{"formula": "tetragonal ScTaPtZn", "sg": "P4mm, #99", "xc": "GGA-PBE", "V/N [A^3/atom]": 17.4}
{"formula": "orthorhombic ZrSi₂O₆", "sg": "C222, #21", "case": "under biaxial strain of +1.2% in the (001) plane", "xc": "rigid-ion Morse (force field)", "V/N [A^3/atom]": 17.8}